Simulation summary

crystal; symmetry; case; functional; result
monoclinic Sc₃TiNiPd₃; No. 15; -; PBEsol; "density of states within about 0.4 eV of the Fermi level 0.899 states/eV per atom; energy of mixing from Sc3TiPd4 and Sc3TiNi4 in the I4/mmm structure 8.056 meV/atom"
rhombohedral Ti₅In₂N₃; No. 166; substitutional bismuth impurity at the indium site, site fraction 1/8; N12; density of states within about 0.4 eV of the Fermi level 0.583 states/eV per atom